Simulation summary

We ran r²SCAN+rVV10 on the reaction Si-C + HBr → Si-Br + H-C of one molecule with one Si-C bond in Si32C16O48H32 supercell representing OSG (SiCOH) with one CH2 bridge per three oxygen bridges (single site chosen for a low-energy transition state: bond length 1.87 Å, Si under attack with 2 O and 2 C neighbors, departing C with 2 H and 2 Si neighbors and angles to the bond of 108°, 108° and 120°) (remark: the glass is a bond-switching model; rough, as the saddle's unstable mode wasn't resolved) and found that its zero-point vibrational energy (ZPVE) correction to the saddle-point energy relative to the free molecule and the gas-free glass is 0.10 eV. When the reaction P-O + CH3OH → P-OCH3 + H-O of one molecule with one P-O bond in Si32P4O74 model of phosphosilicate glass with one phosphorus atom per eight silicon atoms (at a representative 1.56 Å P–O bond, attacked P coordinated by 4 O, leaving O by 1 P and 1 Si, P–O–Si angle 144°) is calculated with r²SCAN+rVV10 (remark: the glass is a bond-switching model; the highest of 2 saddles; the H passes by way of another atom; a higher saddle may lie on the way), the zero-point vibrational energy (ZPVE) correction to the saddle-point energy relative to the free molecule and the gas-free glass is -0.03 eV.